Crystal; System; Functional; Remark; Core-level Hf 4f7/2 binding energy (from the vacuum level of the adsorbate-free surface, calibrated to one measured line) [eV]
hydroxylated monoclinic HfO2(-111), with 2.3 terminal OH and 2.3 bridging OH per nm²; "surface Hf atom (bonded to 6 O, and to O of the adsorbate; 1.5 Å below the adsorbate-free surface's top heavy atom) beside the adsorbed product of the step O-ZnEt* + H2O → O-Zn(OH)* + C2H6 (earlier: ZnEt2 binds at O-H and loses Et as C2H6), coverage 0.76 per nm²"; HSE06 ΔSCF on r2SCAN+rVV10 geometries; "its lab check passed, but had no case like this; its calibration, in a metal, may not carry over; the product may have lower forms; less sure for a transition metal in a compound"; 21.45
α-cristobalite SiO2(101) with 2.4 OSiMe3 and 2.4 OH per nm²; "Hf atom (in a molecule with no bond to the surface; bonded to 4 O) of intact adsorbed Hf(OMe)4, coverage 0.61 per nm²"; HSE06 ΔSCF on r2SCAN+rVV10 geometries; "its lab check passed, but had no case like this; one of several forms of this termination; its calibration, in a metal, may not carry over; less sure for a transition metal in a compound"; 21.19